Simulation summary

| Crystal | Space group | System | Functional | Remark | Result |
|---|---|---|---|---|---|
| Cd2OS | #156 | - | DFT (r2SCAN) | - | lowest optical phonon at the zone centre (negative if imaginary) 42.12 cm⁻¹ |
| PtBa4 | #221 | - | DFT (r2SCAN) | - | density of states within about 0.2 eV of the Fermi level 0.755 states/eV per atom; Drude plasma energy (mean over directions) 2.631 eV; resistivity times mean free path, ρλ (mean over directions) 29.67 10⁻¹⁶ Ω m² |
| Sn2AuNi | #164 | - | r²SCAN+rVV10 | - | formation energy -0.2 eV per atom |
| Ga2Al2AsSb3 | P3m1 | -1% biaxial strain in the (11-20) plane | PET-MAD-S 1.6 (machine-learned potential) | - | lowest optical phonon at the zone centre (negative if imaginary) 41.25 cm⁻¹ |
| Cu2LuYTe4 | #10 | - | r²SCAN+D3(BJ)-ATM | - | hole mass (harmonic mean over directions) 0.327 m_e |
| Zn2Si2P3Sb | C2 | - | SevenNet-l3i5 (machine-learned potential) | without LO-TO splitting | highest zone-center phonon frequency 407 cm⁻¹ |
| ZnV6Sb | #200 | - | optB86b-vdW | doubtful: it includes the strain energy of another functional's geometry | formation energy 0.0 eV per atom |
| CdHg3ZnS5 | R3m | - | r²SCAN50 | - | calculated smallest direct gap 3.342 eV |